{"formula": "hexagonal niobium titanium germanide (NbTiGe)", "sg": "P-62m, No. 189", "xc": "MACE-MPA-0 (machine-learned potential)", "elastic tensor component C44 [GPa]": 122.6, "Hill-averaged Poisson ratio": 0.277, "isotropic aggregate VP [km s⁻¹]": 6.559, "shear sound speed (polycrystalline) [km s⁻¹]": 3.644, "Debye temperature from elastic constants [K]": 476.9}
{"formula": "trigonal hafnium titanium silicide (HfTi3Si2)", "sg": "P-3m1, No. 164", "xc": "DFT (PBEsol)", "elastic tensor component C44 [GPa]": 82.64, "Hill-averaged Poisson ratio": 0.269, "isotropic aggregate VP [km s⁻¹]": 6.168, "shear sound speed (polycrystalline) [km s⁻¹]": 3.470, "Debye temperature from elastic constants [K]": 461.5}